DFT results

- FeAu<sub>5</sub> (space group #65): GGA-PBEsol B<sub>0</sub> 171 GPa
- Ge<sub>6</sub>Se<sub>5</sub>Te (space group #12): r²SCAN (remark: doubtful: the gap is so narrow that the bands may be crossed or inverted) theoretical energy band gap 0.10 eV
- AgAuIn<sub>2</sub> (space group #38): optB88-vdW (remark: doubtful) Fermi-surface average of v<sub>F</sub> 10.91 10⁵ m/s
- cubic zinc dioxide, ε<sub>biax</sub> = -4.5% in the (001) plane: LDA mean electronic dielectric constant ε<sub>∞</sub> 4.215, isotropically averaged refractive index n(λ → ∞) 2.053
- ScAuZnAl (space group #216): r²SCAN E<sub>form</sub> -0.58 eV/atom
- LiCu<sub>2</sub>VS<sub>3</sub>Se (space group #8): GGA-PBEsol aggregate shear-wave velocity V<sub>S</sub> 1.959 km s⁻¹, Debye temperature from elastic constants 234.9 K
- SrMgO4 (space group C2): MVS theoretical lowest direct band-gap energy E<sub>dir</sub> 4.004 eV
- Sr<sub>4</sub>CdPbP<sub>2</sub>As<sub>2</sub> (space group #6): MACE-MPA-0 (machine-learned potential) E<sub>form</sub> -0.82 eV/atom
- Rh<sub>3</sub>Pt<sub>3</sub>Au<sub>2</sub>Zn<sub>4</sub> (space group #139): SOGGA E<sub>form</sub> -0.26 eV/atom
- KMgCuSe<sub>2</sub> (space group #13), under 6 GPa: HSE theoretical lowest direct band-gap energy E<sub>dir</sub> 2.847 eV
- Ta<sub>2</sub>V<sub>3</sub> (space group #69), under 12 GPa: r²SCAN cell parameter a 3.118 Å, unit-cell edge length b 4.463 Å, unit-cell edge length c 20.74 Å, density ρ 11.84 g/cm^3, average nearest-neighbour interatomic distance 2.505 Å, shortest Ta–neighbor distance in the first coordination shell 2.648 Å
- ScNbMoGa (space group #99), ε<sub>biax</sub> = +1% in the (110) plane: HISS theoretical energy band gap 0.00 eV